Simulation summary

Na3Pt5 in P4/mmm was studied in r2SCAN, where its magnetic moment per atom equals 0.00 μB/atom.

Within HSE06, bismuth dioxide in C2/c, #15 is found to have a magnetic moment per atom of 0.00 μB/atom.